DFT results

| Formula | Case | Functional | Remark | Result |
|---|---|---|---|---|
| cyclo-[C(C(C)(CH₃))CHCHC(CH₂)CHCH] on Ru(0001) | - | rev-vdW-DF2 | this method missed its lab check | formation energy ΔE_f with respect to gaseous CH₄ and H₂ 7.07 eV |
| SiHCl2 adsorbed on Si-terminated Mo3Si(110) | - | RPBE//rev-vdW-DF2 | the same calculation in rev-vdW-DF2 missed its lab check | formation energy relative to HCl(g), SiH₄(g) and H₂(g) -2.02 eV |
| F_O in amorphous In-Ga-Zn-O (In:Ga:Zn = 4:1:1) | O site, d(In–O) = 2.08, 2.12, 2.13 Å in the defect-free cell, E_F = E_CBM, chemical potentials from ½F₂ and ½O₂ | HSE06 | a learned potential made the glass; not checked against measurements; one site in one model; the ion has left its site, so it's more like an interstitial near a neutral vacancy; includes a lasting rearrangement of the glass | E_f (q = -1) 0.10 eV |
| Al(C2H5)2Cp adsorbed on Al-terminated RuAl(100) | - | r²SCAN+rVV10//rev-vdW-DF2 | the same calculation in rev-vdW-DF2 missed its lab check | formation energy (against Al(C2H5)2Cp(g)) -1.77 eV; formation energy relative to Al(s), CH₄(g) and H₂(g) 7.90 eV |
| F interstitial in an amorphous Ga-Zn mixed oxide (Ga:Zn = 2:1 by moles of metal) | fluoride site in the -1 state, F–cation distances 1.91 Å (Ga) and 1.96 Å (Zn), E_F at the CB edge, ref. ½F₂ | DD-PBE0 | a learned potential made the glass; not checked against measurements; one site in one model | E_f (q = -1) -3.81 eV |
| SiCl₂CH₃ adsorbate on a Sc/Si-terminated ScSi(010) slab (bulk axes c < a < b) | - | RPBE//rev-vdW-DF2 | the same calculation in rev-vdW-DF2 missed its lab check; the program warned about an electronic state; some starts fell apart, so it may be short-lived | E_form using CH₄, SiH₄, HCl and H₂ gases as references -2.34 eV |
| self-trapped holes (a peroxide at charge +2) in amorphous In-Ga-Zn oxide (In:Ga:Zn = 1:1:2) | on atoms within a few Å of an O site at the top of the valence band, originally bonded to Zn at 1.93 Å, Zn at 1.97 Å, Zn at 1.98 Å, Zn at 2.04 Å, Fermi level at the conduction band minimum, against the perfect film | HISS | a learned potential made the glass; not checked against measurements, and a related check on crystals missed; a single hole may be bound too weakly; one site in one model | E_f (q = +1) 2.82 eV |
| CCCC adsorbed on Si-terminated PtSi(011) (axes b < a < c) | - | optB88-vdW//rev-vdW-DF2 | the same calculation in rev-vdW-DF2 missed its lab check | formation energy ΔE_f with respect to gaseous CH₄ and H₂ 7.66 eV |
| SiH3 adsorbed on Cu(111) | - | RPBE//rev-vdW-DF2 | the same calculation in rev-vdW-DF2 missed its lab check | formation energy ΔE_f with respect to gaseous SiH₄ and H₂ -0.03 eV |
| Al(CH₃CH(CH₂)CH₃)F on the Al/Co-terminated CoAl(110) surface | - | optB88-vdW//rev-vdW-DF2 | the same calculation in rev-vdW-DF2 missed its lab check | formation energy referenced to solid Al and gas-phase CH₄, HF and H₂ -0.78 eV |
| SiH2CH3 adsorbed on W(110) | - | rev-vdW-DF2 | this method missed its lab check | formation energy relative to CH₄(g), SiH₄(g) and H₂(g) -2.22 eV |
| AlCpI adsorbed on Al-terminated Al3Ti(110) | - | r²SCAN+rVV10//rev-vdW-DF2 | the same calculation in rev-vdW-DF2 missed its lab check | formation energy referenced to solid Al and gas-phase CH₄, HI and H₂ 3.76 eV |
| Ta(C₂H₅)F₄ on Al-terminated Al₃Ta(110) | - | r²SCAN+rVV10//rev-vdW-DF2 | the same calculation in rev-vdW-DF2 missed its lab check; some starts fell apart, so it may be short-lived | formation energy referenced to solid Ta and gas-phase CH₄, HF and H₂ -5.38 eV |
| amorphous indium gallium zinc oxide (In:Ga:Zn = 5:1:3 in atomic ratio) with interstitial oxygen | site with a peroxide configuration at q = 0, O–Zn = 1.97 Å and O–In = 2.35 Å on one O, O–In = 2.11 and 2.16 Å on the other, E_F at the CBM, referenced to ½O₂ | DD-PBE0 | a learned potential made the glass; not checked against measurements, and a related check on crystals missed; a single hole may be bound too weakly; one site in one model | E_f (q = -1) 0.49 eV |
| adsorbed RhCl on Rh(111) with preadsorbed CO at 4.0 per nm² | surface cell area 1.01 nm² | r²SCAN+rVV10//rev-vdW-DF2 | the same calculation in rev-vdW-DF2 missed its lab check on clean surfaces; the slab's lower magnetic state isn't used | formation energy relative to Rh(s), HCl(g) and H₂(g) -0.12 eV; change in adsorbate binding energy from the clean surface (positive = weakened, negative = strengthened) -0.23 eV |
| N_O in amorphous In-Ga-Zn-O (In:Ga:Zn = 3:2:1) | ½N₂ and ½O₂ reservoirs, electron chemical potential at the CBM, O site with Ga/Zn/In bonds of 1.82/1.88/2.14 Å in the defect-free cell | DD-PBE0 | a learned potential made the glass; not checked against measurements, and a related check on crystals missed; one site in one model | E_f (q = +1) 4.77 eV; E_f (q = -1) 4.10 eV |